Formula & Space group & System & Functional & Remark & Result & measured \\
\hline
Y2ScIn3Se6 & C2/m & Gd-for-Y substitution (Gd_Y), 1 in 6 & r2SCAN & - & ΔE_sub 0.18 eV & - \\
BaYAg2 & P4/mmm & (110) slab, 8.0 Å film & MS-PBEl & doubtful: it includes the strain energy of another functional's geometry & surface formation energy 0.61 J/m^2 & - \\
CaAl4 & I4/mmm & (100) slab, 6.4 Å film & HSE06 & - & theoretical electronic band gap 0.00 eV & - \\
Cu2CdGeSe3S & Cm & - & r2SCAN & - & density ρ 5.423 g/cm3; average nearest-neighbor distance ⟨dNN⟩ 2.356 angstrom; a-axis length 8.058 angstrom; unit cell dimension b 8.078 angstrom; cell length c 6.762 angstrom; lattice parameter β (conventional cell) 126.1 ° & - \\
Sb2Se2Te & R-3m & Pd-for-Sb substitution (Pd_Sb), 1 in 14 & r²SCAN+rVV10 & doubtful & ΔE_sub 0.38 eV & - \\
dicesium pentafluoroaluminate & P4/mmm & Ga-for-Al substitution (Ga_Al), 1 in 4 & r2SCAN & - & a-axis length 6.586 angstrom; cell length c 3.877 angstrom; average bond length at the dopant site (6 nearest neighbors) 1.914 angstrom; ΔV/V (per-atom volumes) 0.875 % & - \\
Ba3Mg2Zn & P4/mmm & neutral Ba-on-Mg antisite defect (Ba_Mg), 24-atom cell, from the pure elements & r²SCAN+SOC & doubtful: it includes the strain energy of another functional's geometry & defect formation enthalpy ΔHf 0.46 eV & - \\
YbHCl & P4/nmm & - & r2SCAN & - & G_Hill 31.72 GPa; modulus of elasticity (Hill average) 78.38 GPa; C11 105.7 GPa; C12 29.55 GPa; C13 37.79 GPa; C33 49.86 GPa & - \\
Pd2Hf3Si4 & C2/m & - & r2SCAN & - & average distance from Pd to its 4 nearest neighbors 2.414 angstrom & - \\
MgCu2SiS4 & Pmn21 & Lu substituting for Mg, 1 in 4 & SOGGA11 & doubtful: the moment doesn't fit the electron count, so bands are partly filled on this k-mesh & theoretical maximum gap around the Fermi energy 1.506 eV; theoretical ε(lowest unoccupied) − ε(highest occupied) 0.000 eV & undoped MgCu2SiS4 (orthorhombic, Pmn21): band gap 3.2 eV \\
Mg2Ir3Zn6 & - & film, in (100) orientation,, about 9 Å thick (on the ordered crystal's own axes), with In for the outermost Mg & LDA & - & WF 4.16 eV & - \\
InGa5P4As2 & Pm & neutral Ga vacancy (V_Ga) (site 1 of 5), 24-atom cell & r2SCAN & - & average outward movement of the atoms coordinating the defect site -0.073 angstrom; largest displacement of a host atom 0.240 angstrom & - \\
LaPdCuZn & R3m & - & r2SCAN & - & a-axis length 4.359 angstrom; cell length c 14.62 angstrom & - \\
RaSrBr4 & R-3m & Y-for-Sr substitution (Y_Sr), 1 in 4 & HSE06 & - & net magnetic moment of the simulation cell (spin only) 1 μ_B; largest local magnetic moment (spin contribution) 0.660 μ_B & - \\
Ti5SiCN3 & Imm2 & - & WC & doubtful: it includes the strain energy of another functional's geometry & E_mix (ref. Ti5C2N3 and Ti5Si2N3, both Immm) 177.0 meV/atom & - \\
Ni2AuSn4 & R-3m & Cd-for-Au substitution (Cd_Au), 1 in 4 & LDA & - & average DOS within approximately ±0.4 eV of the Fermi level 0.398 states/eV per atom & - \\
Mg2Ni3In & P63/mmc & - & r²SCAN+rVV10 & doubtful: it includes the strain energy of another functional's geometry & formation energy per atom -0.14 eV/atom & - \\
Fe4Pt5 & I4/mmm & (110) slab, 11.4 Å film & PBEsol+DMFT & - & long-time d-shell moment in the paramagnet (maximum over sites) 2.963 μ_B; largest equal-time local magnetic moment of any d shell 3.067 μ_B & - \\
Fe2Rh8Zn2Sn3Pb & I4/mmm & - & PBEsol & - & total magnetic moment per atom 0.50 μB per atom & - \\
Zr2PdSi2 & Immm & neutral Pd-on-Si antisite, 35-atom cell & LDA & - & average DOS within approximately ±0.4 eV of the Fermi level 0.620 states/eV per atom & - \\
NaLa2FeO6 & R-3 & Zr substituting for La, 1 in 6 & DD-r²SCANH & doubtful & theoretical maximum gap around the Fermi energy 0.942 eV & - \\
Mn2SCl2 & C2/m & neutral S-on-Mn antisite defect (S_Mn), 30-atom cell & PBEsol+DMFT & - & long-time d-shell moment in the paramagnet (maximum over sites) 4.824 μ_B; largest equal-time local magnetic moment of any d shell 4.841 μ_B & - \\
Zr2NiSi2 & C2/m & - & LDA & - & average DOS within approximately ±0.4 eV of the Fermi level 0.554 states/eV per atom & - \\
NiAgCu5 & I4mm & - & SevenNet-0 (machine-learned potential) & - & lowest zone-center optical phonon frequency (negative if imaginary) 62.51 1/cm & - \\
Ga2AlN2As & P3m1 & S-for-As substitution (S_As) (next to 1 Al and 3 Ga), 12.5% S & r²SCAN+SOC & - & average DOS within approximately ±0.4 eV of the Fermi level 0.101 states/eV per atom & - \\
LaPtPdAl2 & P4/nmm & neutral Pt vacancy (V_Pt), 30-atom cell & r2SCAN & - & average DOS within approximately ±0.4 eV of the Fermi level 0.645 states/eV per atom & - \\
NbIrCo4 & F-43m & neutral Co vacancy, 24-atom cell & HSE06 & doubtful: the cells may be in different spin or electronic states, so their differences needn't come from the stated change & average DOS within approximately ±0.4 eV of the Fermi level 0.355 states/eV per atom; spin polarization near EF -45.05 %; net magnetic moment of the simulation cell (spin only) 30.48 μ_B & - \\
Hf3Ti4N7 & R3m & - & MACE-MPA-0 (machine-learned potential) & - & bulk elastic modulus 262 GPa & - \\
open-framework elemental silicon (Si24) & - & Zn on a lattice site (Zn_Si) (site 1 of 3), 1 in 60 & r2SCAN & doubtful: the moment doesn't fit the electron count, so bands are partly filled on this k-mesh & net magnetic moment of the simulation cell (spin only) 1 μ_B; largest local magnetic moment (spin contribution) 0.233 μ_B & - \\
Co2Ni & - & film, in (001) orientation,, about 10 Å thick ({100} on the underlying cubic axes), with Fe for the outermost Co & HSE06 & - & WF 4.53 eV & - \\
Ni6Zn2N & Fm-3m & (111) slab, 4.2 Å film & HSE06 & - & average DOS within approximately ±0.2 eV of the Fermi level 0.531 states/eV per atom & - \\
SbAsO3 & P21/c & ultrathin sheet, 3 layers & LDA & - & ionisation energy 6.08 eV & - \\